When a Zn atom (bonded to 5 O; to 4 O without the defect; 2.60 Å from the defect) at an O vacancy holding one H (charge +1; as H on metal; the missing O was bonded to 1 In, 1 Ga and 2 Zn; nearest metals Ga at 1.9 Å, In at 2.3 Å, Zn at 2.6 Å, Zn at 3.1 Å and In at 3.6 Å) in amorphous-phase InGaZnO4 is calculated with r2SCAN meta-GGA (remark: not checked against measurements; a learned potential made the glass; includes a lasting rearrangement of the glass; without the cell's charged background, about 0.2 eV higher per unit of positive charge; with the core hole its sign may differ), the Zn 1s XPS binding energy shift (initial-state approximation) referenced to the mean of all Zn sites in the defect-free film is -0.04 eV and the initial-state chemical shift of the Zn 1s XPS binding energy from the same atom's defect-free value is -0.28 eV.